First-principles data

compound & case & theory & remark & ¹⁷O quadrupole coupling C_Q (eQV_zz/h) [MHz] & quadrupolar asymmetry \\
\hline
InGaZnO$_4$ (amorphous) & O atom (of a hydroxyl; neighbours Zn at 1.93 Å (which has 4 O), Ga at 1.96 Å (6 O); H at 0.992 Å; 0.99 Å from the defect) at interstitial H (charge -1; as a hydroxyl; nearest metals Zn at 2.2 Å, Ga at 2.2 Å, Ga at 2.6 Å, Zn at 2.8 Å and In at 3.1 Å) & r2SCAN & such values missed their lab check; a learned potential made the glass; metals trap two of the electrons, and in HSE06 such forms are almost never as stable as charge +1; includes a lasting rearrangement of the glass; the sign means little, as η is near 1 & -4.52 & 0.94 \\